Calculated properties

Y on the As site (YAs) in alpha-As2Te3 in C2/m (on the 4i site with 3 Te neighbours at a mean 2.67 Å, in the growth that favours it most, with chemical potentials relative to the elements of -4.33 eV for Y and 0 eV for As) was studied in r2SCAN+rVV10 with HSE06 band edges (remark: a lower state may be missing; the defect may not keep this charge in a larger cell; not checked against measurements), where its formation energy at the VBM for charge state -1 equals 1.78 eV. Within r2SCAN with HSE06 band edges, Au at an interstitial site (Au_i) in rutile TiO2 (in the growth that favours it most, with chemical potentials relative to the elements of 0 eV for Au) (remark: a lower state may be missing; not checked against measurements) is found to have a formation energy at the VBM for charge state +4 of -2.13 eV, a formation energy at the VBM for charge state +3 of -0.94 eV, a formation energy at the VBM for charge state +2 of 1.09 eV, a formation energy at the VBM for charge state +1 of 2.80 eV and a formation energy (E_F = E_g/2) of 4.13 eV. Te on Ge's site in GeSi3 in P-4m2 (an ordered alloy, with the pure elements as reservoirs) was studied in HSE06 hybrid DFT (remark: not converged with the cell's size; not checked against measurements), where its formation energy at the VBM for charge state 0 equals 2.27 eV. Hf on W's site in 2H-WS2 in P63/mmc (in the growth that favours it most, with chemical potentials relative to the elements of -2.67 eV for Hf and 0 eV for W) was studied in r2SCAN+rVV10 with HSE06 band edges (remark: not checked against measurements), where its formation energy at the VBM for charge state 0 equals 1.68 eV, its formation energy at the VBM for charge state -1 equals 2.03 eV, its formation energy at the VBM for charge state -2 equals 2.85 eV and its formation energy (E_F = E_g/2) equals 1.24 eV.